Computed values

crystal & space group & system & functional & remark & result & experiment \\
\hline
B11 AgTi & P4/nmm, no. 129 & - & WC & - & density of states within about 0.2 eV of the Fermi level 0.467 states/eV per atom & - \\
Ni$_{4}$Co$_{2}$FeMn & Pmm2, no. 25 & +2.25% equibiaxial strain in (001), other strain components zero & DFT-PBEsol & - & density of states within about 0.2 eV of the Fermi level 1.009 states/eV per atom; spin polarisation near the Fermi level -21.10 %; largest spin moment on one atom 2.961 μB; mean in-plane stress, positive in tension 8.415 GPa & - \\
TlMo$_{3}$Te$_{3}$ & P6$_{3}$/m, no. 176 & ε_[11$\bar{2}$0] = -1.5%, uniaxial & DFT-PBEsol & - & lattice constant c 4.566 Å; density 8.407 g/cm³; mean distance to the nearest neighbour 2.822 Å; shortest distance from Mo to its first shell of neighbours 2.638 Å; longest distance from Mo to its first shell of neighbours 2.847 Å; mean transverse strain 0.372 % & unstrained TlMo3Te3 (P63/m): c = 4.591 Å \\
TiNbSi$_{2}$ & Cmmm, no. 65 & - & MACE-MPA-0 (machine-learned potential) & - & energy of formation -0.4 eV per atom & - \\
Au$_{8}$O$_{3}$S & P$\bar{4}$2m, no. 111 & - & DFT-PBEsol & - & mean electron mass 0.60 electron masses & - \\
Bi$_{2}$Na$_{3}$PS$_{6}$ & P$\bar{3}$m1, no. 164 & - & DFT-PBE & - & volume 23 Å³ per atom & - \\
sulphohalite (Na$_{6}$S$_{2}$O$_{8}$FCl) & - & - & DFT-HSE06 & - & calculated smallest direct gap 6.688 eV & - \\
Sn4S5Se3 & P3m1 & -4.5% biaxial strain in the (0001) plane, other dimensions held & DFT (LDA) & - & energy relative to the unstrained cell 52.12 meV/atom; mean in-plane stress, positive in tension -8.945 GPa & - \\
Al$_{2}$GaInO$_{6}$ & R3, no. 146 & (0001) biaxial strain, ε = +1.6% & HSE06@PBE & - & calculated band gap 4.2 eV & - \\
TaCoAl10 & R-3 & -1.6% biaxial strain in the (0001) plane & WC & - & density of states within about 0.4 eV of the Fermi level 0.353 states/eV per atom & - \\
In$_{4}$PAs$_{3}$ & Pc, no. 7 & - & DFT-r2SCAN & - & hole mass (harmonic mean over directions) 0.100 m_e & - \\
GaInYN$_{3}$ & C2/m, no. 12 & at 3 GPa & LAK & - & hole mass (harmonic mean over directions) 0.691 m_e & - \\
Ti$_{2}$Zr$_{3}$O$_{10}$ & I4/mmm, no. 139 & at 4.5 GPa & DFT-PBE & - & change in volume -1.812 % & - \\
AlTi & P$\bar{6}$m2, no. 187 & - & DFT-PBE & - & bulk modulus 106 GPa & AlTi (γ, P4/mmm): bulk modulus 111 GPa \\
CoCu2Al & Immm & - & EAM (force field) & - & lowest optical phonon at the zone centre (negative if imaginary) -55.54 cm⁻¹ & - \\
Sn$_{2}$RbNaI$_{6}$ & P4/mmm, no. 123 & - & PET-OMat-S (machine-learned potential) & without LO-TO splitting & top optical phonon 112 cm⁻¹ & - \\
MoWO$_{6}$ & Amm2, no. 38 & (001) biaxial strain, ε = +1% & DFT-PBEsol & without LO-TO splitting & top optical phonon 938 cm⁻¹ & - \\
ScBi2FeO6 & R3 & +1% biaxial strain in the (0001) plane & DFT-PBE & - & net moment 0.5 μB per atom & - \\
NiZrGe & F$\bar{4}$3m, no. 216 & with the lattice vectors of TiNiGe & MACE-MPA-0 (machine-learned potential) & - & bulk modulus 255 GPa & - \\
GaLiTe$_{2}$ & R3m, no. 160 & - & MACE-MPA-0 (machine-learned potential) & - & volume 30 Å³ per atom & - \\
Ti$_{2}$ZrHfSe$_{8}$ & C222, no. 21 & - & SevenNet-l3i5+D3(BJ) (machine-learned potential) & doubtful: it relaxed to a cell whose proportions differ from the given one's by over 8% & energy of formation -1.0 eV per atom & - \\
TiW$_{3}$NbN$_{5}$ & P3m1, no. 156 & - & MACE-MPA-0 (machine-learned potential) & - & shear modulus (Hill average) 181.5 GPa; Young's modulus (Hill average) 474.2 GPa; elastic constant C11 680.8 GPa; elastic constant C12 297.4 GPa; elastic constant C13 233.3 GPa; elastic constant C33 791.0 GPa & - \\
BiLiO$_{3}$ & C2/m, no. 12 & - & DFT-PBEsol & - & shortest distance from Bi to another atom 2.120 Å & - \\
CoZnOS & P3m1 & +2.4% biaxial strain in the (0001) plane & LDA+U & - & largest spin moment on one atom 2.562 μB & - \\
Li3OBr & Pm-3m & on the lattice of Li3OCl & SevenNet-0 (machine-learned potential) & - & lowest optical phonon at the zone centre (negative if imaginary) 179.1 cm⁻¹ & - \\
Mg$_{2}$PbSeTe$_{2}$ & Imm2, no. 44 & ε_[010] = +1%, uniaxial & HSE06@PBE & - & calculated band gap 1.8 eV & - \\
Zn$_{5}$Ca & P6/mmm, no. 191 & - & DFT-r2SCAN & - & density of states within about 0.2 eV of the Fermi level 0.319 states/eV per atom & - \\
trigonal Te & - & - & PBEsol+D3(BJ) & - & lowest optical phonon at the zone centre (negative if imaginary) 80.33 cm⁻¹ & - \\
cubic perovskite HfCaO$_{3}$ & Pm$\bar{3}$m, no. 221 & at 6 GPa & DFT-PBE & doubtful & hole mass (harmonic mean over directions) 1.276 m_e & - \\
TiZrBa$_{2}$O$_{6}$ & Fm$\bar{3}$m, no. 225 & - & HSE03 & - & calculated smallest direct gap 3.671 eV & - \\
ZrMoN2 & P-3m1 & +1.5% biaxial strain in the (0001) plane & DFT-PBE & - & volume 11 Å³ per atom & - \\
Mo$_{3}$TaS$_{7}$Te & Cm, no. 8 & - & DFT (LDA) & - & calculated band gap 0.0 eV & - \\